MACE-MPA-0 (machine-learned potential) predicts that AgLaYAl (F-43m) (remark: without LO-TO splitting) has a top optical phonon of 186 cm⁻¹.

optPBE-vdW predicts that TaZnAl2 (I-4m2) has a density of states within about 0.2 eV of the Fermi level of 0.353 states/eV per atom and a mean Fermi velocity of 5.411 10⁵ m/s.